We ran DFT-r2SCAN on GaRuO4 (Cmmm, No. 65) and found that its modulus of rigidity is 89 GPa and its E is 232 GPa.
When Rb2AgTaS4 (Fddd, No. 70) is calculated with an optimally tuned hybrid with spin-orbit coupling, the calculated VBM–CBM gap is 4.43 eV.
We ran r2SCAN+rVV10 on Ag2MgGeO4 (Pc, No. 7) and found that its modulus of rigidity is 20 GPa and its E is 56 GPa.
We ran DFT-r2SCAN on a neutral O monovacancy in Na2GeTeO6 (R3, No. 146) (O-rich) and found that its formation enthalpy is 2.84 eV.